DFT results

crystal  space group  case  theory  remark  ε(0/+1) − E$_{v}$ [eV]  E$_{c}$ − ε(0/+1) [eV]
ceria (cerium(IV) oxide)  Fm$\bar{3}$m  fluorine replacing oxygen  DD-RSH-CAM  further charges may be stable  3.34  1.60